1. SrPt2Sn2 [P21/m]: DFT (r2SCAN) density of states at the Fermi energy 0.39 per eV per atom
2. AlCaPt$_2$Sc [I$\bar{4}$m2]: DFT (r2SCAN) reflectivity at 450 nm 41 %, reflectivity at 550 nm 40 %, reflectivity at 633 nm 45 %, reflectivity at 650 nm 46 %
3. As$_2$Au$_2$KNa$_3$ [Pm]: r2SCAN shifted to the HSE06 gap refractive index along the b axis at 589 nm 2.10, n (λ = 589 nm, E at 37° to c) 2.93, refractive index at 589 nm in a direction 50° from the a axis 4.13
4. AgO$_6$ScSe$_2$ [Pnma]: DFT (r2SCAN) crystallographic density D$_x$ 4.71 g/cm³
5. AcGa$_2$O$_6$Sc [R$\bar{3}$]: DFT (r2SCAN) Ga–O nearest-neighbor distance 1.92 Å, Sc–O nearest-neighbor distance 2.11 Å, Ac–O nearest-neighbor distance 2.52 Å
6. NbS2 [P1]: r2SCAN+rVV10 average Bader volume per Nb atom 12.3 Å^3, average Bader volume per S atom 23.6 Å^3
7. Ni$_3$O$_8$Pa$_2$ [C2/m]: r2SCAN+U shifted to the HSE06 gap n(0) 2.16, ion-clamped dielectric constant 4.67, index of refraction n for 589 nm light 2.22, Δn(λ → ∞) 0.124, refractive-index anisotropy at 589 nm 0.136, reciprocal dispersive power 25
8. BiN$_3$O$_9$ [P2$_1$/c]: hybrid DFT (HSE06) calculated lowest direct bandgap 5.11 eV, calculated SOC-corrected band gap 4.56 eV, calculated lowest direct bandgap including spin-orbit interaction 4.58 eV
9. AsCHf$_3$ [Cmcm]: DFT (r2SCAN) 4p orbital population per As atom (occupied states) 3.7, DOS-weighted average of E − E$_F$ over occupied As 4p states -4.25 eV
10. B$_3$F$_{12}$La [P6$_3$/m]: DFT (r2SCAN) B quadrupolar coupling constant C$_Q$ (absolute value) 0.963 MHz, highest B NQR frequency 0.481 MHz
11. MgSb [Pbca]: r2SCAN+rVV10 shifted to the HSE06 gap calculated optical absorption onset relative to E$_g$ 0.45 eV, energy at which direct absorption first reaches 10 per micrometre 1.68 eV, 589 nm absorption coefficient due to k-conserving transitions 29 per μm, ideal PCE at 0.5 μm absorber thickness (direct transitions only) 17.1 %
12. Sb$_5$Ti$_{10}$Zn [I422]: DFT (r2SCAN) reflectivity at 450 nm 40 %, reflectivity at 550 nm 43 %, reflectivity at 633 nm 49 %, reflectivity at 650 nm 50 %
13. MgNi2RhB [P4/mmm]: DFT (r2SCAN) ħω_p 1.31 eV, square root of the mean-square Fermi velocity 3.73 ×10⁵ m/s, λ × ρ$_0$ 124 ×10⁻¹⁶ Ω m², ω$_p$,min 1.24 eV, maximum plasma frequency 1.34 eV, resistivity × MFP along the best axis 109 ×10⁻¹⁶ Ω m²
14. Ca$_2$F$_8$NaTl [Pmmm]: DFT (r2SCAN) average net Bader charge per Na atom 0.91 e, average net Bader charge per Tl atom 1.97 e, average net Bader charge per Ca atom 1.69 e, average net Bader charge per F atom -0.78 e
15. F$_3$Ga [Im$\bar{3}$]: DFT (r2SCAN) Ga–F nearest-neighbor distance 1.89 Å
16. CrF$_6$Sc [Fm$\bar{3}$m]: r2SCAN+U zz component of the Sc electric-field-gradient tensor in its principal axis system 0.00 ×10²¹ V/m², zz component of the Cr electric-field-gradient tensor in its principal axis system 0.00 ×10²¹ V/m², zz component of the F electric-field-gradient tensor in its principal axis system 10.6 ×10²¹ V/m², asymmetry parameter of the electric field gradient at F 0.00
17. HLa$_2$NTe [I$\bar{4}$m2]: DFT (r2SCAN) average net Bader charge per La atom 1.81 e, average net Bader charge per N atom -1.68 e, average net Bader charge per H atom -0.64 e, average net Bader charge per Te atom -1.29 e
18. AsHfNb$_2$ [Cmcm]: DFT (r2SCAN) K$_0$ 170 GPa
19. CoLi$_2$O$_4$Tl [I$\bar{4}$2m]: r2SCAN+U Co–O nearest-neighbor distance 1.86 Å, Li–O nearest-neighbor distance 1.97 Å, Tl–O nearest-neighbor distance 2.17 Å
20. La2Ga3Al5 [P-4m2]: DFT (r2SCAN) zz component of the La electric-field-gradient tensor in its principal axis system 4.16 ×10²¹ V/m², asymmetry parameter of the electric field gradient at La 0.18, La quadrupolar coupling constant C$_Q$ (absolute value) 20.7 MHz, highest La NQR frequency 4.43 MHz
21. AgCsPaSe$_3$ [Cmcm]: r2SCAN+rVV10 calculated band gap 0.85 eV
22. ZnSb2O3Cl2 [Pnma]: r2SCAN+rVV10 hole effective mass along [100] 1.8 m_0, hole effective mass along the b axis 7.8 m_0, hole effective mass along c 9.6 m_0
23. Al$_9$Fe$_4$Si$_6$Tb [P4$_2$/nmc]: DFT (r2SCAN) average net Bader charge per Tb atom 1.44 e, average net Bader charge per Fe atom -2.52 e, average net Bader charge per Al atom 1.61 e, average net Bader charge per Si atom -0.98 e
24. C$_{34}$H$_{28}$CaN$_2$O$_8$P$_2$ [C2]: r2SCAN+rVV10 zz component of the N electric-field-gradient tensor in its principal axis system -8.96 ×10²¹ V/m², asymmetry parameter of the electric field gradient at N 0.27, N quadrupolar coupling constant C$_Q$ (absolute value) 4.43 MHz, highest N NQR frequency 3.62 MHz